In6 cluster adsorbed on Si(111) with 1 ML H (H to top Si atom ratio of 1:1), most stable configuration found, no reaction with the surface by HSE06+D3(BJ)//r2SCAN+rVV10 (remark: the same calculation in r2SCAN+rVV10 missed its lab check; a larger cell may hold a lower, longer shape; the program warned about an electronic state) => per-atom dissociation energy of the supported cluster into isolated adatoms 0.76 eV
Pd_3 cluster on TiN(111) with NH at 100% of the next-layer N sites, most stable configuration found, no reaction with the surface by RPBE (remark: the same calculation in r2SCAN+rVV10 missed its lab check; a lower flat form between the capping groups may have been missed; an idealized termination) => per-atom dissociation energy of the supported cluster into isolated adatoms 0.81 eV, detachment energy of one atom to an isolated adatom 1.71 eV, Eb = (E_slab + n E_atom − E_cluster/slab)/n 1.33 eV